Computed values

formula & method & grain boundary excess volume [Å] & specific resistance [fΩ m²] \\
\hline
Σ = 5 (210) copper grain boundary with a vacant tight site and oxygen segregated to the spacious substitutional site & DFT (r2SCAN) & 0.753 & 1.251 \\
second structural variant of the Σ9(221) Rh boundary & DFT (r2SCAN) & 0.359 & 0.443 \\
Σ11(113) Rh grain boundary with B segregated to interstitial site 1 & DFT (r2SCAN) & 0.485 & 0.352 \\
second variant of the Σ27(552) boundary in molybdenum & DFT (r2SCAN) & 0.299 & 0.853 \\
C-decorated (10$\bar{1}$2) grain boundary of Ru (interstitial site no. 1) & DFT (r2SCAN) & 0.449 & 0.723 \\
a (10-12) grain boundary in Ru with S in hole 1 and O for its roomy atom & DFT (r2SCAN) & 1.56 & 1.239 \\
Σ17(223) grain boundary in Cu with S in hole 1 and C in hole 3 and its roomy atom taken out and S for its tight atom & DFT (r2SCAN) & 1.66 & 1.241 \\
Σ5(310) Mo GB co-doped with N (interstitial position 1) and S (both open and compact substitutional positions) in a cell 3 times the base size & DFT (r2SCAN) & 1.08 & 1.223 \\
Ru (10$\bar{1}$1) GB decorated with O on the dilated substitutional site & DFT (r2SCAN) & 1.01 & 1.063 \\
Σ9(221) grain boundary in Cu with C at interstitial site 1 & DFT (r2SCAN) & 0.431 & 0.521 \\
a Σ11(113) grain boundary in Ir with B in hole 1 & DFT (r2SCAN) & 0.515 & 0.436 \\
a Σ9(221) grain boundary in Ir with F for its roomy atom & DFT (r2SCAN) & 0.748 & 0.839 \\
Σ11(113) Ir grain boundary with S segregated to interstitial site 1 & DFT (r2SCAN) & 1.19 & 0.666 \\
Ir Σ3(112) with N_i at GB site 1 & DFT (r2SCAN) & 0.509 & 0.543 \\
ruthenium (10$\bar{1}$3) grain boundary co-doped with oxygen (interstitial site 1), carbon (loose substitutional site) and sulfur (tight substitutional site) & DFT (r2SCAN) & 1.88 & 1.365 \\
a (10-14) grain boundary in Ru with its roomy atom taken out & DFT (r2SCAN) & 0.704 & 0.665 \\